Simulation summary

Task: estimate the r2SCAN+D3(BJ)-ATM result for Y$_2$ZnGeN$_4$ [#82] (remark: without LO-TO splitting).
Answer: top zone-centre optical mode 686 cm-1

Q: What does GGA-PBEsol give for In$_7$PAs$_6$ [#160] (remark: without LO-TO splitting)?
A: The top zone-centre optical mode is 309 cm-1.